First-principles data

HSE06 gives In substituting for Ge (next to 4 Ge) in Ge3Si (Pmm2) (1 in 24) a theoretical widest DOS gap near the Fermi level EF of 0.311 eV and a theoretical ε(lowest unoccupied) − ε(highest occupied) of 0.000 eV. HSE06 gives Cl incorporated on the Se sublattice in Cu2HgSnS2Se2 (Fmm2) (dopant: Cl, 12.5%) a theoretical widest DOS gap near the Fermi level EF of 0.317 eV, a theoretical ε(lowest unoccupied) − ε(highest occupied) of 0.317 eV, a total spin moment ms of the cell of 0.999 μ_B and a maximum spin magnetic moment on a single atom of 0.211 μ_B.